Computed values

According to harmonic transition-state theory on optB88-vdW//rev-vdW-DF2, the reaction Mo(PF3)6* → Mo(PF3)5* + PF3* on Mo(110) precovered with 3.4 I per nm² (1.75 nm² cell) (remark: the same calculation in rev-vdW-DF2 missed its lab check on clean surfaces' barriers; an adsorbed state may be short-lived; the barrier may be too high, as the path starts above the reactants' lowest state; only an estimate, as no saddle converged) has a log10 of the backward rate constant in s⁻¹ (300 °C, per site at unit coverages) of -14.8. At the harmonic transition-state theory on RPBE//rev-vdW-DF2 level, the elementary step SiH2Cl2* → SiH2Cl* + Cl* on NiSi(111) (Ni/Si termination, PF3 precoverage 2.6 nm⁻²) (slab cell with a surface area of 1.16 nm²) (remark: the saddle is mainly another motion than the bond's breaking) shows a log10 of the backward rate constant in s⁻¹ (300 °C, per site at unit coverages) of -3.8 and a log10 of the reaction probability per collision from the gas (300 °C, if the layer doesn't block it) of -16.2. According to harmonic transition-state theory on RPBE//rev-vdW-DF2, the reaction HCOOH* → HCO* + OH* on Ru(0001) precovered with 2.9 tmm per nm² (1.02 nm² cell, tmm: trimethylenemethane) (remark: an adsorbed state may be short-lived) has a log10 of the backward rate constant in s⁻¹ (300 °C, per site at unit coverages) of 9.3. At the harmonic transition-state theory on rev-vdW-DF2 level, SiH2Cl2* dissociation into SiHCl2* and H* on Si-terminated NbSi2(10-12) with 6.5 preadsorbed Br atoms per nm² (slab cell with a surface area of 1.53 nm²) (remark: this method missed its lab check on clean surfaces' barriers; the surface itself rearranges; the layer rearranges into a higher form than its reference, and a lower one may exist) shows a log10 of the backward rate constant in s⁻¹ (300 °C, per site at unit coverages) of 7.2 and a log10 of the reaction probability per collision from the gas (300 °C, if the layer doesn't block it) of -10.7.